First-principles data

sX-LDA gives tetragonal InVO<sub>4</sub> (I4<sub>1</sub>/a) a theoretical bandgap energy of 3.10 eV.
PBEsol+D3(BJ) predicts that In3GaTe2S2 (Pm) has a theoretical bandgap energy of 0.79 eV.
DFT (PBEsol) gives monoclinic Ca<sub>6</sub>S<sub>5</sub> (C2/m) (remark: doubtful: the gap is so narrow that the bands may be crossed or inverted) a theoretical bandgap energy of 0.10 eV.
HISS gives Pd3Pt3Cu4 (P2/c) (2 + 2 superlattice) a theoretical bandgap energy of 0.00 eV.
HSE06 hybrid DFT gives orthorhombic MgIrRuCoC (Pmm2) (2 + 2 superlattice) a theoretical bandgap energy of 0.00 eV.
DFT-LDA predicts that rhombohedral Zn<sub>2</sub>Cd<sub>2</sub>SeTe<sub>3</sub> (R3m) (2 + 2 superlattice) has a theoretical bandgap energy of 0.37 eV.
DSH gives HfTiFe3As2 (R3m) (1 + 1 superlattice) a theoretical bandgap energy of 1.39 eV.
r²SCAN+D3(BJ) gives a 2D sheet of TaS<sub>2</sub> (two layers, parallel, S over a hollow) a theoretical bandgap energy of 0.00 eV.